Computed values

ωB97M-V/C-PCM//B3LYP-D4 predicts that the aqueous cleavage of the Si-O bond of SiH(SiH3)2-OH (a cluster model of silicon) by F⁻ (1 M etchant, 3 more waters treated explicitly, associative channel) (remark: this method missed its lab check) has a G(product complex) − G(separated reactants) at 25 °C of 87.5 kJ mol⁻¹.